O in an interstitial site at the commensurate NiAl(110)/3C-SiC(111) interface with Si termination on the SiC side, most stable interstitial site, one solute atom per 1.16 nm², matched at 10:14 surface cells, rotated by 10.9°, SiC strained by 1.4% and -0.6%
functional: r²SCAN
remark: not checked against measurements; an idealized interface, with no sites tried inside the SiC
E$_{segr}$ vs interstitial solute in bulk NiAl (<0 = bound): -3.39 eV

interstitial B at the NiAl(110)/Ru(0001) coincidence interface, one solute atom per 0.93 nm², matched at 8:15 surface cells, rotated by 30°, Ru strained by -0.2% and -2.2%
functional: RPBE
remark: not checked against measurements; an idealized interface, with no sites tried inside the Ru
segregation energy for the energetically preferred site, interstitial solute in bulk NiAl as reference (negative = stable segregation): -2.91 eV

interstitial C at the metastable form of the coincidence interface of NiAl(110) with N-terminated wurtzite AlN(000-1), most stable interstitial site, one solute atom per 0.93 nm², matched at 8:11 surface cells, rotated by 12.4°, AlN strained by 3.7% and -2.7%
functional: r²SCAN
remark: not checked against measurements; an idealized interface, with no sites tried inside the AlN; the clean interface may be only metastable
E$_{segr}$ vs interstitial solute in bulk NiAl (<0 = bound): -2.20 eV

H in an interstitial site at the commensurate NiAl(110)/TaN(0001) interface, TaN in the WC-type structure with Ta termination, most stable interstitial site, one solute atom per 1.51 nm², matched at 13:20 surface cells, rotated by 16.1°, TaN strained by 1.5% and -0.6%
functional: r²SCAN
remark: not checked against measurements; an idealized interface, with no sites tried inside the TaN
E$_{segr}$ vs interstitial solute in bulk NiAl (<0 = bound): -0.89 eV